According to rev-vdW-DF2, TaW3SSe7 [Cm] has a formation energy of -0.66 eV atom⁻¹.

At the r2SCAN level, PtAg2CuAl4 [P3m1] shows a formation energy of -0.33 eV atom⁻¹.

According to PET-OMat-S (machine-learned potential), Hf$_{2}$TaNiSi$_{4}$ [Pmm2] has a formation energy of -0.36 eV atom⁻¹.

At the MACE-MPA-0 (machine-learned potential) level, Mg$_{2}$Y$_{2}$Rh$_{4}$SnSi$_{3}$ [C2/m] shows a formation energy of -0.82 eV atom⁻¹.

At the PBE+U level, AgFeTi3O8 [Cm] shows a formation energy of -2.77 eV atom⁻¹.

According to HSE06, Zr$_{2}$Ti$_{2}$Mo$_{3}$N$_{7}$ [R3m] (remark: doubtful: it includes the strain energy of another functional's geometry) has a formation energy of -1.03 eV atom⁻¹.

According to r2SCAN, CaMg5As4 [P-3m1] has a formation energy of -0.95 eV atom⁻¹.

According to HSE06, Ti$_{3}$PtAu$_{2}$ [P4/mmm] has a formation energy of -0.54 eV atom⁻¹.